| Crystal | Case | Functional | Remark | Shortest bond from adsorbate Mo to surface Mo [Å] | Shortest bond from adsorbate Br to surface Mo [Å] | Longest Mo-Br bond length within the adsorbate [Å] |
|---|---|---|---|---|---|---|
| MoBr3 adsorbed on Mo(110) precovered with 8.0 N per nm² | 1.12 nm² cell | rev-vdW-DF2 | an adsorbed state may be short-lived | 2.64 | 2.71 | 2.68 |